compound; symmetry; functional; dNN(Mn–Cl) [Å]; dNN(Tl–Cl) [Å]
Tl2MnCl5; Cm; r²SCAN+U+rVV10; 2.30; 3.18